Computed values

The reaction [C7H5O2]* + HfCl4 → Cl* + [C7H5O2]HfCl3 at a full inhibitor layer of benzoic acid (bound by PhCOOH + NH2* → C7H5O2* + NH3; 4.3 per nm²), less one molecule per cell, on amorphous Si<sub>3</sub>N<sub>4</sub> with 4.3×10¹⁴ cm⁻² NH<sub>2</sub> and 4.3×10¹⁴ cm⁻² NH (1.16 nm² slab cell, gas phase at 10 Pa) was studied in transition-state theory on HSE06-D3(BJ)//r2SCAN+rVV10 (remark: not checked against measurements; its edge-sharing tetrahedra may be unusually reactive; one patch of a glass that a learned potential made; the slab has a lower form; with estimated vibrations), where its log10 of the first-order rate constant for reaction of the adsorbed species, in s⁻¹, at 250 °C equals -6.4.
The reaction O-[C5H15N2Si]* + MoCl5 → O-MoCl4* + [C5H15N2Si]Cl at a full inhibitor layer of tris(dimethylamino)(methyl)silane (bound by SiMe(NMe2)3 + H* → SiC5H15N2* + C2H7N; 1.4 per nm²), less one molecule per cell, on a-SiO<sub>2</sub> with a surface OH coverage of 4.1 per nm² (1.45 nm² slab cell, gas phase at 10 Pa) was studied in transition-state theory on optB88-vdW//r2SCAN+rVV10 (remark: not checked against measurements; one patch of a glass that a learned potential made; the slab has a lower form; with estimated vibrations), where its log10 of the first-order rate constant for reaction of the adsorbed species, in s⁻¹, at 400 °C equals -10.1.
Within transition-state theory on rev-vdW-DF2//r2SCAN+rVV10, the reaction Hf(NMe2)4 → HfC8H24N4(H)* (in which the surface's O-H bond parts, with what it took from the surface in brackets; Hf(NMe2)4 = tetrakis(dimethylamido)hafnium) at a full inhibitor layer of trimethoxy(phenyl)silane (bound by SiPh(OMe)3 + H* → SiC8H11O2* + CH4O; 2.5 per nm²), less one molecule per cell, on a-HfO<sub>2</sub> with a surface OH coverage of 6.7 per nm² (1.19 nm² slab cell, gas phase at 10 Pa) (remark: not checked against measurements; one patch of a glass that a learned potential made; the reference layer relaxed to a lower form; with estimated vibrations) is found to have a log10 of the first-order rate constant for reaction of the adsorbed species, in s⁻¹, at 250 °C of 5.0.